{"compound": "α-cristobalite SiO2(101) at a hydroxyl coverage of 4.9 nm⁻² (one OH per silanol Si)", "system": "reaction O-Si(OH)(OEt)2* + H2O → O-Si(OH)2(OEt)* + EtOH (co-reactant's ligand exchange; following O-H* + Si(OEt)4 → O-Si(OEt)3* + EtOH and then O-Si(OEt)3* + H2O → O-Si(OH)(OEt)2* + EtOH; the grafted Si is bonded to one O of the surface), 1.63 nm² surface cell", "method": "rev-vdW-DF2//r2SCAN+rVV10", "remark": "r2SCAN+rVV10 missed its lab check on barriers; a higher saddle may lie on the way", "activation barrier (from the adsorbed state) [eV]": 1.20, "transition-state energy (relative to the separated reactants) [eV]": 0.46, "reverse barrier (from the adsorbed products) [eV]": 1.11}